Calculated properties

* BaP$_{8}$ [No. 2]: HSE06 hybrid DFT calculated least direct gap 1.80 eV
* Co$_{2}$CaH$_{6}$ [No. 191]: r2SCAN meta-GGA volume 8 Å³ per atom
* InPd$_{4}$Mn$_{2}$Sb [No. 166]: r2SCAN meta-GGA volume 16 Å³ per atom
* PtCoTi [No. 129]: r2SCAN meta-GGA (remark: the magnetic order is undecided) net moment 0.5 μB per atom